Crystal	Case	Theory	Remark	Formation energy from the H-passivated site (charge +1) [eV]
a Si dangling bond (backed by three O) near the interface of SiO2 on Si(001) (model 2)	2.6 Å into the amorphous SiO2 from interface 1, Fermi level at the VBM of Si, against H2 molecules	HISS	one site in one model; its depth differs with its charge; not checked against measurements	2.00